Simulation summary

We ran DFT (r2SCAN) on La2Pt3InSn4 (P-4m2) and found that its electrons per atom (filled shells, Sn 5p) is 2.7 and its band centre from the Fermi level (filled shells, Sn 5p) is -3.49 eV.
When monoclinic Co1 Sb1 Sn6 (C2/m, no. 12) is calculated with DFT (r2SCAN), the electrons per atom (filled shells, Co 3d) is 8.1, the band centre from the Fermi level (filled shells, Co 3d) is -1.55 eV, the electrons per atom (filled shells, Sn 5s) is 1.6, the band centre from the Fermi level (filled shells, Sn 5s) is -6.95 eV, the electrons per atom (filled shells, Sn 5p) is 2.4 and the band centre from the Fermi level (filled shells, Sn 5p) is -2.92 eV.
We ran DFT (r2SCAN) on orthorhombic C2 Pt1 Sc4 (Cmcm, no. 63) and found that its electrons per atom (filled shells, Sc 3d) is 1.7, its band centre from the Fermi level (filled shells, Sc 3d) is -2.29 eV, its electrons per atom (filled shells, Pt 5d) is 9.1, its band centre from the Fermi level (filled shells, Pt 5d) is -3.74 eV, its electrons per atom (filled shells, C 2p) is 3.5 and its band centre from the Fermi level (filled shells, C 2p) is -2.00 eV.
When tetragonal Cu1 Rh3 Si4 Y2 (P-4m2, no. 115) is calculated with DFT (r2SCAN), the electrons per atom (filled shells, Y 4d) is 2.1, the band centre from the Fermi level (filled shells, Y 4d) is -2.66 eV, the electrons per atom (filled shells, Rh 4d) is 8.4, the band centre from the Fermi level (filled shells, Rh 4d) is -3.20 eV, the electrons per atom (filled shells, Cu 3d) is 9.7 and the band centre from the Fermi level (filled shells, Cu 3d) is -3.62 eV.